Simulation summary

Task: estimate the GGA-PBE result for a sheet of VSnSe$_3$S (-0.8% in-plane biaxial strain).
Answer: electronic density of states near the Fermi level (within about 0.2 eV) 0.435 states/eV per atom, spin polarization near E$_F$ 59.23 % and highest spin moment of any atom 1.187 μ_B

Task: estimate the GGA-PBE result for HfMoN$_2$ (space group P$\bar{3}$m1) ((10$\bar{1}$0) plane strained biaxially by -1.6%).
Answer: strain energy 11.48 meV atom⁻¹ and mean in-plane stress σ$_∥$ (positive = tensile) -10.54 GPa

Q: What does PBE+U give for Na$_6$Fe$_5$Ag$_2$O$_{10}$ (space group P1)?
A: The net magnetic moment μ is 0.1 μB per atom.

Task: estimate the PBE+D3(BJ) result for HfPtS$_4$ (space group P2/m) ((100) plane strained biaxially by -2%).
Answer: V/N 19 Å³/atom

Q: What does GGA-PBEsol give for LiCo2GaO4 (space group C2/m) (+3% biaxial strain in the (001) plane, other dimensions held)?
A: The mean nearest-neighbour distance is 1.966 angstrom, the min. Li–1NN distance is 2.100 angstrom and the largest Li–ligand distance in the first coordination shell is 2.100 angstrom.

Task: estimate the GGA-PBE result for Hg$_4$ZnS$_5$ (space group R3m) ((10$\bar{1}$0) plane strained biaxially by -1.6%).
Answer: strain energy 3.155 meV atom⁻¹ and mean in-plane stress σ$_∥$ (positive = tensile) -1.245 GPa

Q: What does GGA-PBEsol give for a sheet of ZrVSe$_2$Te$_2$ (+0.8% in-plane biaxial strain)?
A: The electronic density of states near the Fermi level (within about 0.2 eV) is 0.572 states/eV per atom, the spin polarization near E$_F$ is 66.70 %, the highest spin moment of any atom is 1.305 μ_B, the strain energy is 0.833 meV atom⁻¹ and the mean normal membrane stress (tension positive) is 0.492 N/m.

Task: estimate the LDA result for simple cubic As.
Answer: Poisson's ratio from the Hill-averaged bulk and shear moduli 0.292, polycrystalline P-wave velocity 4.778 km/s, transverse wave speed c$_T$ in a polycrystalline solid 2.589 km/s and Debye temperature Θ$_D$ from the average sound velocity 321.3 K
As measured, As (phase not stated) has a Debye temperature of 282 K (low temperature limit).